Calculated properties

[transition-state theory on RPBE with r²SCAN+rVV10's prefactor] Fe adatom on Rh(100) (remark: the same calculation in r2SCAN+rVV10 missed its lab check on barriers): rate per path of hopping in the easiest direction (25 °C) = 0.11 s⁻¹, rate per path of hopping in the easiest direction (100 °C) = 60 s⁻¹, rate per path of hopping in the easiest direction (250 °C) = 75000 s⁻¹, rate per path of hopping in the easiest direction (400 °C) = 3.9e+06 s⁻¹
[DFT-HSE06] an O vacancy with 2 N in place of 2 O beside it near the interface of orthorhombic HfO2(100) on amorphous SiO2, 0.7 Å into the orthorhombic HfO2 from interface 1 (remark: one site in one model; the defect moves or rebonds away from this site): net spin moment (charge state -1) = 1 μB, largest Hirshfeld spin of one atom, on Hf (charge state -1) = 0.37 μB
[RPBE//rev-vdW-DF2] reaction H2* → 2 H* on Al-terminated Al3Ta(110) precovered with 8.6 CH3 per nm², surface cell area 1.4 nm² (remark: the layer has a lower arrangement that the search missed; the saddle is mainly another motion than the bond's breaking): activation barrier from the adsorbed reactant = 0.87 eV, energy of the transition state relative to the gas-phase reactant = 0.88 eV
[DFT-r2SCAN] P on Si's site with added H near the interface of HfO2/SiO2 on Si(001), 2.1 Å into the silicon from its upper (001) interface with SiO2 (interface 1) (remark: one site in one model; includes a wider rearrangement of the stack; not checked against measurements): passivation reaction energy (negative if exothermic) exchanging atoms with H2 molecules (Fermi level at mid-gap of Si) = -0.68 eV
[a mean-field microkinetic model on optB88-vdW//rev-vdW-DF2 (worse than guessing on published processes)] thermal MoSi2 ALD cycle MoF6/purge/SiH3N(CH3)2/purge on Si-terminated hex-MoSi2(10-11), doses: 10 Pa for 2 s then 100 Pa for 10 s, with 5 s purges (remark: this model missed its lab check; saturation is unsure, as dense layers rebuild the surface; no growth of MoSi2, with solid Mo2N favoured; that may be false, as this functional puts deposition too far uphill; a gap in growth may be false, as a full layer can jam in the model): net Mo growth per cycle (300 °C) = 0.033 atoms/nm², net Si growth per cycle (300 °C) = 0.00 atoms/nm²
[PBEsol at r²SCAN's lattice] cubic diamond (C), complex of a Ge substitutional and an O substitutional, q = 0, point group Cs: mean distance from O to 2 C neighbours (for the defect's O) = 1.408 Å
[DD-PBE0 on HSE06 geometries] beta-Ga2O3 (C2/m), Hf on Ga's site next to interstitial O, charge 0, spin 1/2, on the Ga site with 6 O at a mean 2.00 Å, about C1 symmetry, nucleus: Hf with 7 O at 2.04 to 2.22 Å, part of the defect, 2.08 Å from the atom with the most spin (remark: this charge is never the stable one): net spin on the atom (in its Voronoi cell) = -0.013 electrons
[DFT-HSE06] oxygen interstitial near the heterointerface of an amorphous Al2O3 film on amorphous SiO2, 0.3 Å into the amorphous SiO2 from interface 2, bonded to 1 Al + 1 O + 1 Si at charge 0, bonded to 3 Al at charge -2 (remark: one site in one model; its depth differs with its charge; this method missed its lab check): effective correlation energy U (charge -1) = -0.58 eV